## Ti(OiPr)4 adsorbed on β-Si3N4(0001) with 6.0 NH2 and 6.0 NH per nm², intact molecule, surface coverage 0.67 nm^-2
rev-vdW-DF2//r2SCAN+rVV10 results
remark: not checked against measurements
E_ads (negative for stable adsorption): -0.86 eV

## CH3CHNCH3/Ru(10-11) adsorption system
RPBE//rev-vdW-DF2 results
remark: the same calculation in rev-vdW-DF2 missed its lab check
adsorption energy (negative values indicate binding): -0.81 eV
E_form (ref. CH4(g), NH3(g), H2(g)): 3.00 eV

## SiMe3Cl adsorbed on bare NiSi(010), in the setting Pnma, whose b is the shortest axis, intact molecule, surface coverage 0.89 nm^-2
vdW-DF2 results
remark: not checked against measurements; the thin slab distorts; the surface is metastable, as it has a lower form; at best metastable, as a reacted form is lower in r2SCAN+rVV10
E_ads (negative for stable adsorption): -0.39 eV

## SiH2(NEt2)2 adsorbed on Si(100)-(2×1), with one Cl on each dimer atom, intact molecule, surface coverage 0.42 nm^-2
HSE06-D3//r2SCAN+rVV10 results
remark: not checked against measurements
E_ads (negative for stable adsorption): -0.56 eV

## atomic F adsorbed on fluorinated MgO(111), with 13.1 bridging F per nm², θ = 1.09 nm⁻²
r2SCAN+rVV10 results
remark: not checked against measurements; the gap nearly closes, so it's sensitive to the cell and method; a bond of the surface opens
E_ads (negative for stable adsorption): -0.63 eV
binding energy relative to ½ F2 (negative = more stable than ½ F2): 0.23 eV

## AlMe2(OiPr) adsorbed on amorphous HfO2 with 6.7 OH per nm², intact molecule, surface coverage 0.84 nm^-2
ωB97M-V//r2SCAN+rVV10 results
remark: not checked against measurements; one small patch, and a learned potential made the glass; counts from the monomer, though the vapour can be largely dimers
E_ads (negative for stable adsorption): -2.79 eV

## iPr-dad adsorbed on Si-terminated NiSi2(111), iPr-dad: 1,4-diisopropyl-1,4-diazabutadiene
rev-vdW-DF2 results
remark: this method missed its lab check
adsorption energy (negative values indicate binding): -2.68 eV
E_form (ref. CH4(g), NH3(g), H2(g)): 5.61 eV

## CH3 adsorbed on Si-terminated Mo5Si3(110)
RPBE//rev-vdW-DF2 results
remark: the same calculation in rev-vdW-DF2 missed its lab check
adsorption energy (negative values indicate binding): -1.79 eV
formation energy (reference species: CH4(g), H2(g)): 0.58 eV

## GeCl4 on O-precovered Ir(111) (quarter monolayer, fcc hollows, 2×2 periodicity), intact molecule, surface coverage 0.98 nm^-2
rev-vdW-DF2 results
remark: not checked against measurements; at best metastable, as a reacted form is lower in r2SCAN+rVV10
E_ads (negative for stable adsorption): -0.66 eV

## AlHCl2 adsorbed on Al/Co-terminated CoAl(110)
optB88-vdW//rev-vdW-DF2 results
remark: the same calculation in rev-vdW-DF2 missed its lab check
adsorption energy (negative values indicate binding): -2.67 eV
formation energy relative to Al(s), HCl(g) and H2(g): -4.58 eV

## pyrrole adsorbed on amorphous SiO2 with 2.1 OSiMe3 and 2.1 OH per nm², coverage 0.69 per nm², intact
rev-vdW-DF2//r2SCAN+rVV10 results
remark: not checked against measurements; distant slab atoms move, so it may depend on the cell's size; one small patch, and a learned potential made the glass; the surface is metastable, as it has a lower form
E_ads (negative for stable adsorption): -0.52 eV

## AlCl3 adsorbed on GaN(0001), with three Cl for every four top Ga atoms, coverage 0.95 per nm², intact
RPBE-D3//r2SCAN+rVV10 results
remark: not checked against measurements; the slab has an unscreened polarization field; counts from the monomer, though the vapour can be largely dimers
E_ads (negative for stable adsorption): -0.41 eV

## AlI3 adsorbed on the Al-terminated Al3Ta(110) surface
r2SCAN+rVV10//rev-vdW-DF2 results
remark: the same calculation in rev-vdW-DF2 missed its lab check
adsorption energy (negative values indicate binding): -2.75 eV
formation energy relative to Al(s), HI(g) and H2(g): -5.58 eV

## HF adsorption on Ge(100)-2×1 with a single H on each atom of every dimer, intact molecule, surface coverage 0.78 nm^-2
RPA+rSE@PBEsol//r2SCAN+rVV10 results
remark: not checked against measurements
E_ads (negative for stable adsorption): -0.21 eV

## HfCl4 on hydroxylated anatase TiO2(001) with 4.7 terminal OH per nm², intact molecule, surface coverage 0.78 nm^-2
rev-vdW-DF2//r2SCAN+rVV10 results
remark: not checked against measurements; the real surface's reconstruction is left out
E_ads (negative for stable adsorption): -0.96 eV

## AlCl3 adsorbed on bare bixbyite In2O3(111), coverage 0.56 per nm², intact
r2SCAN+rVV10 results
remark: not checked against measurements; counts from the monomer, though the vapour can be largely dimers
E_ads (negative for stable adsorption): -3.35 eV

## HfCp2Cl2 adsorbed on bare RuO2(110), intact molecule, surface coverage 0.85 nm^-2
r2SCAN+rVV10 results
remark: this method missed its lab check; the slab's magnetism is unchecked; the slab's magnetism is probably much exaggerated; at best metastable, as a reacted form is lower in r2SCAN+rVV10
E_ads (negative for stable adsorption): -2.18 eV

## SiF2I2 adsorbed on Co/Si-terminated CoSi(100)
rev-vdW-DF2 results
remark: this method missed its lab check
adsorption energy (negative values indicate binding): -1.26 eV
formation energy relative to HF(g), SiH4(g), HI(g) and H2(g): -5.02 eV

## MeSO3H adsorbed on amorphous Si2N2O with 1.7 NH2, 3.4 OH and 3.4 NH per nm², intact molecule, surface coverage 0.85 nm^-2
HSE06-D3//r2SCAN+rVV10 results
remark: not checked against measurements; one small patch, and a learned potential made the glass; the surface is metastable, as it has a lower form; at best metastable, as a reacted form is lower in r2SCAN+rVV10
E_ads (negative for stable adsorption): -1.20 eV

## SiH2Cl2 on Cl-terminated Si0.5Ge0.5(100)-(2×1), with one Cl per dimer atom, intact molecule, surface coverage 0.82 nm^-2
HSE06-D3//r2SCAN+rVV10 results
remark: not checked against measurements; one random arrangement of the alloy
E_ads (negative for stable adsorption): -0.32 eV

## H2/AlN(0001) with NH2 and NH3 on the top-layer Al atoms in a 3:1 ratio, intact molecule, surface coverage 1.00 nm^-2
RPBE-D3//r2SCAN+rVV10 results
remark: not checked against measurements; the slab has an unscreened polarization field
E_ads (negative for stable adsorption): -0.08 eV

## H2O2 on the hydroxylated (0001) surface of hexagonal La2O3 carrying 10.0 OH groups per nm², intact molecule, surface coverage 0.83 nm^-2
r2SCAN+rVV10 results
remark: not checked against measurements; one of several forms of this termination; the surface is metastable, as it has a lower form
E_ads (negative for stable adsorption): -1.29 eV

## W(CO)6 on Mo(110) with one threefold-hollow O per two surface Mo atoms in a (2×1) arrangement, intact molecule, surface coverage 0.89 nm^-2
rev-vdW-DF2 results
remark: not checked against measurements; at best metastable, as a reacted form is lower in r2SCAN+rVV10
E_ads (negative for stable adsorption): -0.53 eV

## surface-bound HF on IrSi (011) in the b < a < c axis setting, Si-terminated
r2SCAN+rVV10//rev-vdW-DF2 results
remark: the same calculation in rev-vdW-DF2 missed its lab check
adsorption energy (negative values indicate binding): -0.39 eV

## WOF adsorbed on W(110)
r2SCAN+rVV10//rev-vdW-DF2 results
remark: the same calculation in rev-vdW-DF2 missed its lab check
adsorption energy (negative values indicate binding): -6.50 eV
ΔE_form (ref. W(s), HF(g), H2O(g), H2(g)): -2.39 eV

## Al(hfac)(CH3)2 adsorbed on Rh(211), hfac: hexafluoroacetylacetonate
optB88-vdW//rev-vdW-DF2 results
remark: the same calculation in rev-vdW-DF2 missed its lab check; some starts fell apart, so it may be short-lived
adsorption energy (negative values indicate binding): -2.59 eV
formation energy referenced to solid Al and gas-phase CH4, H2O, HF and H2: 6.08 eV

## adsorbed CO on tetragonal MoSi2(112) (Si termination, Si precoverage 15.7 nm⁻²), surface cell area 1.65 nm²
rev-vdW-DF2 results
remark: this method missed its lab check on clean surfaces; the surface itself rearranges; the layer rearranges into a lower form than its reference; the search may have missed a lower arrangement of the layer; the layer is metastable
adsorption energy (negative values indicate binding): -1.02 eV

## MgCp2 adsorbed on hydroxylated monoclinic ZrO2(-111), with 4.5 bridging OH per nm², intact molecule, surface coverage 0.75 nm^-2
rev-vdW-DF2//r2SCAN+rVV10 results
remark: not checked against measurements; partly dissociated, with a bond stretched by over 18%; a bond of the surface opens
E_ads (negative for stable adsorption): -1.39 eV

## H2O adsorbed on fluorinated wurtzite ZnO(0001), with 5.6 bridging F per nm², coverage 0.92 per nm², intact
rev-vdW-DF2//r2SCAN+rVV10 results
remark: not checked against measurements; the slab has an unscreened polarization field; a bond of the surface opens
E_ads (negative for stable adsorption): -1.00 eV

## atomic F adsorbed on Ni-terminated δ-Ni2Si(100) (axes b < a < c)
optB88-vdW//rev-vdW-DF2 results
remark: the same calculation in rev-vdW-DF2 missed its lab check
adsorption energy (negative values indicate binding): -4.71 eV
formation energy (reference species: HF(g), H2(g)): -0.92 eV

## atomic N/TiN(100), clean surface, θ = 0.86 nm⁻²
r2SCAN+rVV10 results
remark: this method missed its lab check; a bond of the surface opens
E_ads (negative for stable adsorption): -3.84 eV
binding energy relative to ½ N2 (negative = more stable than ½ N2): 0.95 eV

## N2 adsorbed on the Si-terminated CoSi2(111) surface
r2SCAN+rVV10//rev-vdW-DF2 results
remark: the same calculation in rev-vdW-DF2 missed its lab check
adsorption energy (negative values indicate binding): -0.10 eV
formation energy (reference species: NH3(g), H2(g)): 1.89 eV